DFT results

HSE06 run on rutile GeO2 [P42/mnm], Rh on Ge's site, charge +1, spin 1, about D2h symmetry, nucleus: Ge with 6 O at 1.87 to 1.95 Å, 3.47 Å from the atom with the most spin, mean of 4 alike finished: CQ(⁷³Ge) = 19.5 MHz, electric field gradient asymmetry parameter = 0.86, ∫(ρ↑ − ρ↓) dV over the atom's Voronoi cell = -0.002 electrons, site-projected net spin of s character (PAW sphere) = -0.001 electrons, p-orbital spin population in the atom's PAW sphere = -0.002 electrons